Within DFT-PBEsol, Ti3Ni3Ge2Si (space group P-62m) is found to have a C33 of 270.7 GPa, a C44 of 123.8 GPa, a Poisson's ratio (Voigt–Reuss–Hill average) of 0.275, a longitudinal wave velocity of the polycrystalline aggregate of 6.682 km/s, an aggregate shear-wave velocity V_S of 3.723 km/s and an elastic Debye temperature θ_D of 521.9 K.
Sn4Rh3 (space group R-3m, rhombohedral) was studied in DFT-PBEsol, where its C33 equals 191.4 GPa, its C44 equals 78.56 GPa, its Poisson's ratio (Voigt–Reuss–Hill average) equals 0.352, its longitudinal wave velocity of the polycrystalline aggregate equals 4.487 km/s, its aggregate shear-wave velocity V_S equals 2.143 km/s and its elastic Debye temperature θ_D equals 265.3 K.
Within DFT-PBEsol, Zn6Nb2Ti (space group P6/mmm, hexagonal) is found to have a C33 of 225.2 GPa, a C44 of 97.28 GPa, a Poisson's ratio (Voigt–Reuss–Hill average) of 0.234, a longitudinal wave velocity of the polycrystalline aggregate of 5.809 km/s, an aggregate shear-wave velocity V_S of 3.425 km/s and an elastic Debye temperature θ_D of 459.6 K.
Mo4W2Nb (space group I4mm, tetragonal) was studied in DFT-PBEsol, where its C33 equals 484.9 GPa, its C44 equals 109.5 GPa, its Poisson's ratio (Voigt–Reuss–Hill average) equals 0.301, its longitudinal wave velocity of the polycrystalline aggregate equals 5.918 km/s, its aggregate shear-wave velocity V_S equals 3.156 km/s and its elastic Debye temperature θ_D equals 419.1 K.
Within DFT-PBEsol, TaTi3C2N2 (space group R-3m, rhombohedral) is found to have a C33 of 534.7 GPa, a C44 of 227.7 GPa, a Poisson's ratio (Voigt–Reuss–Hill average) of 0.218, a longitudinal wave velocity of the polycrystalline aggregate of 8.537 km/s, an aggregate shear-wave velocity V_S of 5.127 km/s and an elastic Debye temperature θ_D of 786.8 K.
Rh2Cr (space group P63/mmc, hexagonal) was studied in DFT-PBEsol, where its C33 equals 539.7 GPa, its C44 equals 114.5 GPa, its Poisson's ratio (Voigt–Reuss–Hill average) equals 0.264, its longitudinal wave velocity of the polycrystalline aggregate equals 6.635 km/s, its aggregate shear-wave velocity V_S equals 3.757 km/s and its elastic Debye temperature θ_D equals 531.5 K.
Within DFT-PBEsol, Sc3Ni2Ga (space group P4/mmm) is found to have a C33 of 152.7 GPa, a C44 of 59.65 GPa, a Poisson's ratio (Voigt–Reuss–Hill average) of 0.289, a longitudinal wave velocity of the polycrystalline aggregate of 5.670 km/s, an aggregate shear-wave velocity V_S of 3.089 km/s and an elastic Debye temperature θ_D of 405.2 K.
Within DFT-PBEsol, AuIrTi4 (space group P4/mmm, tetragonal) is found to have a C33 of 187.1 GPa, a C44 of 107.2 GPa, a Poisson's ratio (Voigt–Reuss–Hill average) of 0.310, a longitudinal wave velocity of the polycrystalline aggregate of 5.106 km/s, an aggregate shear-wave velocity V_S of 2.681 km/s and an elastic Debye temperature θ_D of 355.9 K.
Sc2HfGa (space group P4/mmm) was studied in DFT-PBEsol, where its C33 equals 111.1 GPa, its C44 equals 83.90 GPa, its Poisson's ratio (Voigt–Reuss–Hill average) equals 0.244, its longitudinal wave velocity of the polycrystalline aggregate equals 4.731 km/s, its aggregate shear-wave velocity V_S equals 2.754 km/s and its elastic Debye temperature θ_D equals 333.6 K.
Within DFT-PBEsol, Au2Ca4Ge (space group R-3m, rhombohedral) is found to have a C33 of 69.65 GPa, a C44 of 26.35 GPa, a Poisson's ratio (Voigt–Reuss–Hill average) of 0.268, a longitudinal wave velocity of the polycrystalline aggregate of 3.595 km/s, an aggregate shear-wave velocity V_S of 2.024 km/s and an elastic Debye temperature θ_D of 226.8 K.
SnAg3La4 (space group I4/mmm, tetragonal) was studied in DFT-PBEsol, where its C33 equals 59.05 GPa, its C44 equals 24.97 GPa, its Poisson's ratio (Voigt–Reuss–Hill average) equals 0.394, its longitudinal wave velocity of the polycrystalline aggregate equals 3.135 km/s, its aggregate shear-wave velocity V_S equals 1.312 km/s and its elastic Debye temperature θ_D equals 146.7 K.
NbW4AlN6 (space group P3m1) was studied in DFT-HSE06, where its C33 equals 592.7 GPa, its C44 equals 55.42 GPa and its Poisson's ratio (Voigt–Reuss–Hill average) equals 0.397.
Within r2SCAN+D3(BJ), tantalum(IV) selenide (TaSe2) (space group R-3m, rhombohedral) is found to have a C33 of 50.74 GPa, a C44 of 8.18 GPa and a Poisson's ratio (Voigt–Reuss–Hill average) of 0.256.
NaAgF2 (space group R-3m) was studied in DFT-PBEsol, where its C33 equals 156.5 GPa, its C44 equals 1.85 GPa and its Poisson's ratio (Voigt–Reuss–Hill average) equals 0.402.
Within DFT-PBEsol, In3Ca4 (space group R-3, rhombohedral) is found to have a C33 of 76.31 GPa, a C44 of 19.34 GPa, a Poisson's ratio (Voigt–Reuss–Hill average) of 0.251, a longitudinal wave velocity of the polycrystalline aggregate of 3.877 km/s, an aggregate shear-wave velocity V_S of 2.236 km/s and an elastic Debye temperature θ_D of 241.9 K.
Ni3Nb (space group R-3m, rhombohedral) was studied in DFT-PBEsol, where its C33 equals 372.8 GPa, its C44 equals 70.59 GPa, its Poisson's ratio (Voigt–Reuss–Hill average) equals 0.327, its longitudinal wave velocity of the polycrystalline aggregate equals 6.152 km/s, its aggregate shear-wave velocity V_S equals 3.119 km/s and its elastic Debye temperature θ_D equals 455.6 K.
PdIrMg4Ge2 (space group P-6m2, hexagonal) was studied in DFT-HSE06, where its C33 equals 149.4 GPa, its C44 equals 55.27 GPa and its Poisson's ratio (Voigt–Reuss–Hill average) equals 0.248.
Within DFT-PBEsol, Pd2RhV2 (space group I4/mmm, tetragonal) is found to have a C33 of 359.2 GPa, a C44 of 117.5 GPa, a Poisson's ratio (Voigt–Reuss–Hill average) of 0.308, a longitudinal wave velocity of the polycrystalline aggregate of 5.981 km/s, an aggregate shear-wave velocity V_S of 3.153 km/s and an elastic Debye temperature θ_D of 439.5 K.
Zn2Ag2Ba (space group I4/mmm, tetragonal) was studied in DFT-PBEsol, where its C33 equals 68.63 GPa, its C44 equals 21.14 GPa, its Poisson's ratio (Voigt–Reuss–Hill average) equals 0.381, its longitudinal wave velocity of the polycrystalline aggregate equals 3.191 km/s, its aggregate shear-wave velocity V_S equals 1.401 km/s and its elastic Debye temperature θ_D equals 167.4 K.
Sc6Sb2P (space group P-62m, hexagonal) was studied in DFT-PBEsol, where its C33 equals 142.5 GPa, its C44 equals 64.48 GPa and its Poisson's ratio (Voigt–Reuss–Hill average) equals 0.238.
ScAgGe (space group P-6m2) was studied in DFT-PBEsol, where its C33 equals 126.4 GPa, its C44 equals 61.11 GPa, its Poisson's ratio (Voigt–Reuss–Hill average) equals 0.269, its longitudinal wave velocity of the polycrystalline aggregate equals 4.981 km/s, its aggregate shear-wave velocity V_S equals 2.799 km/s and its elastic Debye temperature θ_D equals 353.0 K.
Within DFT-PBEsol, Sn6Pd4La (space group I-42m, tetragonal) is found to have a C33 of 123.9 GPa, a C44 of 23.34 GPa, a Poisson's ratio (Voigt–Reuss–Hill average) of 0.403, a longitudinal wave velocity of the polycrystalline aggregate of 3.704 km/s, an aggregate shear-wave velocity V_S of 1.492 km/s and an elastic Debye temperature θ_D of 179.1 K.
Within DFT-PBEsol, Al3Ni2Ru3Ti2 (space group P4mm, tetragonal) is found to have a C33 of 373.2 GPa, a C44 of 97.96 GPa, a Poisson's ratio (Voigt–Reuss–Hill average) of 0.275, a longitudinal wave velocity of the polycrystalline aggregate of 6.752 km/s, an aggregate shear-wave velocity V_S of 3.764 km/s and an elastic Debye temperature θ_D of 529.0 K.
Within DFT-r2SCAN, AlCs2H5 (space group P4/mmm, tetragonal) is found to have a C33 of 49.32 GPa, a C44 of 19.49 GPa, a Poisson's ratio (Voigt–Reuss–Hill average) of 0.198, a longitudinal wave velocity of the polycrystalline aggregate of 3.537 km/s, an aggregate shear-wave velocity V_S of 2.169 km/s and an elastic Debye temperature θ_D of 263.1 K.
GaZn2AgO4 (space group I-42m, tetragonal) was studied in DFT-PBEsol, where its C33 equals 138.5 GPa, its C44 equals 24.84 GPa, its Poisson's ratio (Voigt–Reuss–Hill average) equals 0.416, its longitudinal wave velocity of the polycrystalline aggregate equals 5.171 km/s, its aggregate shear-wave velocity V_S equals 1.957 km/s and its elastic Debye temperature θ_D equals 284.7 K.
Within DFT-HSE06, Mo5Ta2C3N4 (space group P-6m2, hexagonal) is found to have a C33 of 835.3 GPa, a C44 of 154.1 GPa and a Poisson's ratio (Voigt–Reuss–Hill average) of 0.263.
Pd4PtSe8 (space group R-3m, rhombohedral) was studied in DFT-PBEsol, where its C33 equals 63.91 GPa, its C44 equals 13.62 GPa and its Poisson's ratio (Voigt–Reuss–Hill average) equals 0.343.
Within DFT-HSE06, LaCaSe2 (space group P4/mmm, tetragonal) is found to have a C33 of 145.8 GPa, a C44 of 24.29 GPa and a Poisson's ratio (Voigt–Reuss–Hill average) of 0.259.
Within DFT-PBEsol, NbRbCl6 (space group R-3, rhombohedral) is found to have a C33 of 28.01 GPa, a C44 of 6.93 GPa, a Poisson's ratio (Voigt–Reuss–Hill average) of 0.279, a longitudinal wave velocity of the polycrystalline aggregate of 2.538 km/s, an aggregate shear-wave velocity V_S of 1.406 km/s and an elastic Debye temperature θ_D of 155.4 K.
Within DFT-r2SCAN, Pd4MnTi3 (space group P4/mmm, tetragonal) is found to have a C33 of 204.5 GPa, a C44 of 68.54 GPa, a Poisson's ratio (Voigt–Reuss–Hill average) of 0.363, a longitudinal wave velocity of the polycrystalline aggregate of 5.279 km/s, an aggregate shear-wave velocity V_S of 2.447 km/s and an elastic Debye temperature θ_D of 334.8 K.
RbClF (space group I4/mmm, tetragonal) was studied in vdW-DF-cx, where its C33 equals 71.89 GPa, its C44 equals 5.37 GPa, its Poisson's ratio (Voigt–Reuss–Hill average) equals 0.305, its longitudinal wave velocity of the polycrystalline aggregate equals 3.562 km/s, its aggregate shear-wave velocity V_S equals 1.888 km/s and its elastic Debye temperature θ_D equals 216.0 K.
Sn2GaLa6 (space group P-62m, hexagonal) was studied in DFT-PBEsol, where its C33 equals 76.16 GPa, its C44 equals 26.17 GPa, its Poisson's ratio (Voigt–Reuss–Hill average) equals 0.310, its longitudinal wave velocity of the polycrystalline aggregate equals 3.412 km/s, its aggregate shear-wave velocity V_S equals 1.789 km/s and its elastic Debye temperature θ_D equals 190.3 K.